AlCo3Mn5Nb3 in No. 156; PET-OMat-S (machine-learned potential); B0: 193 GPa
BaSrHgSi in F-43m; PET-OMAD-S (machine-learned potential); B0: 34 GPa
NbAlCo in P63/mmc, on the lattice of NbRuCo; r2SCAN; B0: 219 GPa
Ga2AuPSe2 in No. 119; PET-OMAD-S (machine-learned potential); B0: 70 GPa
CaIr2Pb7 in I4/mmm; PET-OMat-S (machine-learned potential); B0: 61 GPa
FeSrBa2O6 in No. 225; PBEsol; B0: 113 GPa
InHg2AgSe4 in No. 40; PET-MAD-S 1.6 (machine-learned potential); B0: 47 GPa
Ba2FeZnN in P4/mmm; PBEsol (remark: not the ground state; doubtful); B0: 61 GPa
AlMg3N3 in No. 194; PBEsol; B0: 98 GPa
fcc Cu; r2SCAN; B0: 161 GPa [measured: bulk modulus = 140 GPa (cold-drawn)]
HgLi2GeS3Se in No. 9; SevenNet-0 (machine-learned potential); B0: 29 GPa
Ge2Zn2STe3 in No. 123; SevenNet-0 (machine-learned potential); B0: 48 GPa